Simulation summary

Task: estimate the DD-RSH-CAM result for Au on Ge's site in cristobalite-like GeSe2 (I-42d).
Answer: minimum Au–Se interatomic distance in charge state +3 2.57 Å, displacement of Au from the lattice site in charge state +3 1.72 Å, minimum Au–Se interatomic distance in charge state +2 2.45 Å, displacement of Au from the lattice site in charge state +2 1.82 Å, minimum Au–Se interatomic distance in charge state +1 2.45 Å and displacement of Au from the lattice site in charge state +1 1.64 Å